DFT results

formula & case & theory & remark & neutral HfCl2 removal energy at frozen geometry [eV] \\
\hline
reconstructed m-HfO2(001) (initially bare) with 5.7 per nm² of O→2 Cl substitutions & recoil ejection of HfCl2 from the surface, outward normal recoil direction for the entire HfCl2 unit, held by 1 Hf-O and 2 Hf-Cl bonds to the surface, Hf 1.98 Å below the uppermost atom, 1.06 nm² slab at 0 K & PBEsol on r2SCAN geometries & not checked against measurements & 11.29 \\